Computed values

With HSE06-D3(BJ)//r²SCAN+rVV10, we obtain for the reaction O-H* + Hf(NMe2)4 → O-Hf(NMe2)3* + HNMe2 (Hf(NMe2)4 = tetrakis(dimethylamido)hafnium) at a full inhibitor layer of dichlorodimethylsilane (bound by SiMe2Cl2 + H* → SiC2H6Cl* + HCl; 3.3 per nm²) on amorphous HfO2 with 6.7 OH per nm² (1.19 nm² cell) (remark: not checked against measurements; a surface atom is drawn up, over an unknown barrier; one patch of a glass that a learned potential made) a reaction energy (from the separated reactants to the adsorbed products) of 0.90 eV and a reaction energy (from the separated reactants to the separated products) of 1.25 eV.